First-principles data

Formula  Space group  Case  Functional  Remark  Smallest-magnitude principal value of the ⁹¹Zr hyperfine tensor [MHz]  A(⁹¹Zr) principal value (middle in magnitude) [MHz]  ⁹¹Zr principal hyperfine coupling constant of largest magnitude [MHz]
m-ZrO$_2$  -  Os incorporated on the Zr sublattice (Os$_{Zr}$), charge -3, spin 1/2, about C1 symmetry, nucleus: Zr with 7 O at 2.06 to 2.22 Å, 3.55 Å from the atom with the most spin  HSE06  hardly checked against measurements for such a metal; this charge is never the stable one; the isotropic part is numerically unsure by about 3 MHz; the isotropic part lacks core polarization  -4.37  -4.58  -6.95
Hf1 O4 Zr1  Pc, no. 7  H-W pair (H$_{i}$–W$_{Hf}$), polar orthorhombic phase, Hf and Zr in alternate (001) planes, charge 0, spin 1/2, about C1 symmetry, nucleus: Zr with 7 O at 2.04 to 2.26 Å, 3.49 Å from the atom with the most spin  HSE06  hardly checked against measurements for such a metal; the isotropic part is numerically unsure by about 3 MHz; the isotropic part lacks core polarization  -8.39  -9.20  -9.98
m-HfO$_2$  -  Zr-Lu pair (Zr$_{Hf}$–Lu$_{Hf}$), charge +1, spin 1, about C1 symmetry, nucleus: Zr with 7 O at 2.07 to 2.18 Å, part of the defect, 3.69 Å from the atom with the most spin  HSE06  the isotropic part is numerically unsure by about 3 MHz; the isotropic part lacks core polarization  5.51  6.28  7.04
zircon (ZrSiO$_4$)  -  missing O atom (v$_{O}$), charge +1, spin 1/2, about Cs symmetry, nucleus: Zr with 8 O at 2.11 to 2.29 Å, 3.66 Å from the atom with the most spin  HSE06  this charge is never the stable one; the isotropic part is numerically unsure by about 3 MHz; the isotropic part lacks core polarization  -13.0  -13.1  -19.6